Calculated properties

ordered Sc0.25In0.375Ga0.375N in P3m1, #156, B_Ga center (site 1 of 3), 1 in every 12 substituted / r2SCAN meta-GGA (remark: doubtful: the result may have an error that comes from the set-up or the analysis) / mean dopant-site bond length (CN = 4) 1.845 Å
Sc3Ir2Ga3 in P31m, #157, La_Sc center, 1 in every 9 substituted / r2SCAN meta-GGA (remark: doubtful: the result may have an error that comes from the set-up or the analysis) / mean dopant-site bond length (CN = 4) 2.986 Å
6H-silicon carbide in P63mc, #186, Cl_C center (site 1 of 3), 1 in every 24 substituted / r2SCAN meta-GGA (remark: doubtful: the cell, or its vacuum, may be too small for this result) / mean dopant-site bond length (CN = 4) 2.392 Å
zinc-blende gallium(III) arsenide, Sb_Ga center, Sb doping level: 3.7% / r2SCAN meta-GGA (remark: doubtful: the k-mesh, or the interpolation on it, may be too coarse) / mean dopant-site bond length (CN = 4) 2.710 Å
corundum-type In2O3 in R-3c, Si substituting for O, 1 in 18 / HSE06 hybrid DFT / mean dopant-site bond length (CN = 4) 2.122 Å / relative change in mean atomic volume 12.64 %
Cd6S4SeTe in P1, #1, Ga_Cd center (next to 3 S and 1 Se), 1 in every 24 substituted / r2SCAN meta-GGA (remark: doubtful: the k-mesh, or the interpolation on it, may be too coarse) / mean dopant-site bond length (CN = 4) 2.423 Å
Sb4O5Br2 in P21/c, Pb substituting for Sb (4-fold site), 12.5% Pb / r2SCAN meta-GGA / mean dopant-site bond length (CN = 4) 2.630 Å / relative change in mean atomic volume 0.857 %
copper(I) tetracyanoborate in P-43m, #215, As_B center, 1 in every 4 substituted / HSE06 hybrid DFT / mean dopant-site bond length (CN = 4) 2.026 Å / relative change in mean atomic volume 3.268 %
tin(II) sulfide in Amm2, #38, Al_Sn center (4-fold site), Al doping level: 16.7% / r²SCAN+rVV10 (remark: doubtful: the cells may differ in a second way, such as a distortion that only some of them made, so their differences needn't come from the stated change) / mean dopant-site bond length (CN = 4) 2.260 Å / relative change in mean atomic volume -1.984 %
KDP-type H6AsNO4, S_N center, 1 in every 4 substituted / r2SCAN meta-GGA (remark: doubtful: the cell's symmetry or starting geometry may have kept it from a lower structure) / mean dopant-site bond length (CN = 4) 1.785 Å / relative change in mean atomic volume 6.715 %
ordered Mg0.5Cd0.25Zn0.25Te in I-42m, #121, In_Cd center, 1 in every 4 substituted / r2SCAN meta-GGA (remark: doubtful: the k-mesh, or the interpolation on it, may be too coarse) / mean dopant-site bond length (CN = 4) 2.976 Å
chalcopyrite cadmium tin arsenide, Ru_Cd center, 1 in every 8 substituted / r2SCAN meta-GGA / mean dopant-site bond length (CN = 4) 2.360 Å / relative change in mean atomic volume -1.876 %